Relaxed structures from a DFT study of interstitial H in amorphous In-Al-Zn oxide (In:Al:Zn = 3:1:2)

They can include metastable forms and reference structures, such as a clean host or a free molecule. Learned potentials proposed many of the starting structures, and made any amorphous part.

A periodic cell (Al11HIn33O88Zn22, charge -1), relaxed in r2SCAN:
155
Lattice="12.4592 0 0 0 12.4592 0 0 0 12.4592" pbc="T T T"
In 2.743 0.354 0.12
Al 2.526 9.523 0.136
Zn 8.867 10.482 0.101
In 5.873 10.646 0.084
O 7.653 12.118 0.065
Zn 11.993 9.82 0.172
O 4.893 0.084 0.289
O 11.009 5.32 0.325
In 4.608 3.804 0.436
Zn 11.796 12.434 0.526
Al 0.224 4.871 0.629
Zn 8.693 1.058 1.014
O 5.866 2.219 1.025
O 0.206 3.149 1.021
O 2.475 11.008 1.046
O 11.343 8.357 1.249
O 8.538 3.802 1.283
O 8.597 6.898 1.536
O 2.083 8.579 1.544
O 10.488 0.791 1.749
O 0.875 5.909 1.822
In 2.832 6.657 1.792
Al 5.723 0.637 1.922
O 1.672 1.013 1.916
Zn 2.031 2.913 1.921
O 3.241 4.377 1.879
O 5.838 5.147 1.914
O 12.123 10.977 1.871
O 9.001 10.242 2.089
In 9.823 5.119 2.237
O 5.88 11.236 2.231
Zn 6.983 3.284 2.257
Zn 0.099 7.502 2.5
O 7.476 1.074 2.669
In 9.786 8.38 2.707
In 11.989 1.963 2.825
In 1.446 10.251 2.75
In 7.024 6.587 2.957
O 5.934 8.336 3.007
O 4.447 0.888 3.165
In 10.456 11.484 3.203
In 7.186 10.022 3.355
O 10.847 6.648 3.45
O 10.968 3.672 3.605
In 4.577 4.91 3.606
Zn 2.458 0.82 3.747
O 3.512 6.831 3.74
Zn 4.507 11.378 3.687
O 1.3 2.584 3.859
O 6.171 3.291 3.948
O 0.862 8.563 3.882
O 8.471 5.283 3.959
O 2.597 11.249 4.172
O 11.639 0.428 4.306
Al 7.837 0.744 4.379
Zn 11.914 5.327 4.436
O 8.335 8.272 4.397
O 10.616 9.707 4.384
O 8.493 11.534 4.44
O 1.288 5.392 4.686
O 3.61 3.724 4.948
O 5.868 5.992 4.872
In 4.938 8.091 4.923
O 5.564 10.229 4.91
Al 1.872 3.795 4.965
In 4.907 2.043 5.082
Zn 1.921 7.247 5.057
O 6.327 0.526 5.222
O 8.732 2.055 5.34
Zn 12.057 8.854 5.335
In 7.554 3.924 5.357
Zn 10.584 3.172 5.509
In 9.239 6.639 5.559
O 3.295 0.88 5.714
O 3.091 8.721 5.979
In 9.165 9.992 6.019
O 10.791 5.162 6.08
O 0.362 10.454 6.22
In 2.513 10.822 6.293
In 11.936 12.426 6.339
O 0.458 7.531 6.453
O 1.454 3.344 6.596
In 5.976 11.484 6.595
O 5.951 3.277 6.671
O 7.927 5.458 6.74
O 10.016 11.773 6.836
O 9.914 8.185 6.913
O 11.151 2.024 7.031
In 5.388 5.389 6.968
O 5.375 7.531 6.976
O 3.269 5.804 7.296
In 9.149 1.174 7.44
In 2.467 1.672 7.43
O 7.361 10.046 7.385
O 1.341 12.414 7.461
O 4.168 11.209 7.575
In 11.922 6.263 7.679
Al 2.217 4.486 7.787
O 7.18 0.421 7.86
In 3.351 7.857 7.947
Zn 0.162 9.692 7.966
Zn 6.558 8.322 8.283
Zn 6.51 2.46 8.371
O 3.369 3.267 8.391
Zn 12.13 3.061 8.453
O 8.511 2.942 8.605
O 0.667 4.811 8.563
In 8.313 5.208 8.799
O 2.04 9.453 8.817
O 6.17 4.968 8.916
O 10.36 5.878 9.033
O 12.044 8.201 9.083
O 7.891 7.346 9.238
In 9.85 8.101 9.172
O 11.964 11.149 9.217
In 7.714 11.305 9.16
O 1.116 1.952 9.31
O 4.819 8.663 9.326
O 9.333 10.114 9.547
O 9.526 0.306 9.58
In 4.109 10.637 9.638
In 1.085 12.313 9.693
O 2.236 7.013 9.775
O 5.478 1.92 9.873
Al 1.104 8.373 10.041
Al 10.47 11.332 10.069
Zn 9.561 2.161 10.195
Zn 3.78 2.751 10.177
O 11.254 3.142 10.349
O 6.036 11.374 10.365
Al 5.652 5.197 10.547
O 2.95 12.116 10.474
O 3.935 4.778 10.794
Zn 10.615 4.952 10.785
O 8.644 5.05 11.032
Al 2.508 5.828 11.049
Zn 4.647 7.898 11.181
In 0.751 2.667 11.309
H 0.256 7.075 11.344
O 9.84 7.921 11.279
In 6.372 1.013 11.438
O 6.053 6.678 11.365
O 1.132 9.45 11.477
O 1.209 4.765 11.614
O 0.577 0.586 11.702
O 8.325 2.122 11.699
O 6.286 4.014 11.662
In 7.969 7.303 11.798
O 4.113 9.634 11.816
O 10.643 11.098 11.84
O 2.976 2.422 11.958
Al 7.97 3.811 12.078
Zn 11.348 7.217 12.128
O 3.234 6.888 12.249
O 7.371 9.261 12.299

A periodic cell (Al11HIn33O88Zn22, charge -1), relaxed in HSE06:
155
Lattice="12.4592 0 0 0 12.4592 0 0 0 12.4592" pbc="T T T"
In 2.761 0.355 0.102
Al 2.537 9.511 0.113
Zn 8.866 10.513 0.141
In 5.88 10.649 0.086
O 7.645 12.136 0.091
Zn 12.012 9.832 0.179
O 4.902 0.075 0.293
O 11.007 5.313 0.332
In 4.583 3.752 0.416
Zn 11.818 12.442 0.538
Al 0.224 4.871 0.614
Zn 8.692 1.086 1.04
O 5.87 2.207 1.027
O 0.203 3.154 1.029
O 2.42 11.008 0.986
O 11.335 8.375 1.249
O 8.539 3.807 1.294
O 8.588 6.906 1.557
O 2.161 8.593 1.552
O 10.502 0.8 1.76
O 0.9 5.935 1.763
In 2.85 6.657 1.772
Al 5.748 0.621 1.927
O 1.758 1.031 1.886
Zn 2.017 2.935 1.925
O 3.26 4.381 1.853
O 5.854 5.152 1.948
O 12.138 10.986 1.887
O 9.012 10.237 2.123
Zn 6.952 3.317 2.25
In 9.816 5.122 2.249
O 5.895 11.217 2.23
Zn 0.097 7.493 2.482
O 7.481 1.066 2.686
In 9.794 8.377 2.728
In 1.473 10.246 2.725
In 11.947 1.993 2.848
In 7.029 6.581 2.983
O 5.964 8.328 3.057
O 4.482 0.87 3.177
In 10.469 11.48 3.21
O 10.864 6.64 3.4
In 7.193 10.023 3.376
O 10.945 3.681 3.623
In 4.577 4.913 3.606
Zn 2.483 0.816 3.72
O 3.528 6.826 3.718
Zn 4.529 11.379 3.703
O 1.273 2.568 3.84
O 0.869 8.571 3.85
O 6.178 3.282 3.96
O 8.471 5.3 3.983
O 2.603 11.237 4.162
O 11.627 0.431 4.31
Al 7.828 0.745 4.397
O 8.364 8.274 4.414
O 10.622 9.72 4.396
Zn 11.893 5.359 4.472
O 8.489 11.536 4.457
O 1.283 5.379 4.622
O 3.593 3.692 4.882
Al 1.862 3.791 4.924
O 5.852 5.975 4.895
In 4.932 8.082 4.932
O 5.571 10.224 4.923
Zn 1.915 7.235 5.028
In 4.91 2.041 5.079
O 6.324 0.527 5.247
Zn 12.087 8.871 5.32
O 8.714 2.064 5.359
In 7.533 3.929 5.363
Zn 10.557 3.191 5.531
In 9.199 6.648 5.604
O 3.293 0.892 5.704
O 3.087 8.71 5.976
In 9.178 9.999 6.025
O 10.76 5.184 6.087
O 0.375 10.454 6.242
In 2.515 10.811 6.278
In 11.933 12.425 6.329
O 0.418 7.476 6.393
O 1.451 3.362 6.558
In 5.981 11.477 6.601
O 5.933 3.285 6.677
O 7.913 5.439 6.755
O 10.028 11.774 6.84
O 9.886 8.195 6.926
O 11.141 2.022 7.032
In 5.385 5.39 6.988
O 5.362 7.525 6.975
O 3.27 5.8 7.29
In 9.155 1.17 7.441
In 2.432 1.691 7.386
O 7.366 10.06 7.389
O 1.326 12.433 7.449
O 4.164 11.195 7.561
In 11.904 6.275 7.684
Al 2.202 4.491 7.763
O 7.197 0.41 7.861
In 3.345 7.852 7.943
Zn 0.167 9.724 8.006
Zn 6.551 8.327 8.269
Zn 6.527 2.447 8.366
O 3.335 3.258 8.367
Zn 12.11 3.063 8.469
O 0.647 4.811 8.523
O 8.518 2.933 8.599
In 8.301 5.217 8.811
O 2.029 9.412 8.812
O 6.165 4.976 8.935
O 10.346 5.875 9.026
O 12.034 8.188 9.066
O 7.889 7.344 9.199
In 9.832 8.096 9.18
In 7.733 11.305 9.157
O 1.107 1.963 9.309
O 4.802 8.673 9.314
O 11.977 11.165 9.254
O 9.526 0.298 9.591
O 9.342 10.115 9.56
In 4.129 10.645 9.629
In 1.086 12.346 9.689
O 2.231 6.982 9.76
O 5.509 1.931 9.893
Al 1.096 8.333 10.033
Zn 3.804 2.768 10.14
Al 10.473 11.333 10.087
Zn 9.545 2.16 10.199
O 11.249 3.137 10.361
O 6.056 11.372 10.358
O 2.94 12.088 10.46
Al 5.667 5.21 10.571
O 3.948 4.782 10.798
Zn 10.6 4.946 10.785
O 8.633 5.026 11.025
Al 2.512 5.819 11.046
Zn 4.643 7.9 11.166
In 0.752 2.667 11.307
H 0.23 7.035 11.312
O 9.816 7.875 11.27
O 6.073 6.7 11.365
In 6.377 1.009 11.452
O 1.132 9.391 11.479
O 1.215 4.746 11.604
O 0.583 0.604 11.697
O 8.317 2.126 11.712
O 6.279 4.036 11.703
O 4.132 9.64 11.817
O 2.997 2.412 11.92
In 7.963 7.323 11.857
O 10.647 11.104 11.855
Al 7.965 3.811 12.091
Zn 11.332 7.215 12.147
O 3.234 6.895 12.23
O 7.38 9.28 12.324
